First-principles data

Q: What does HSE06 give for Cs4NbAlAs4 (I222)?
A: The computed energy gap is 1.09 eV.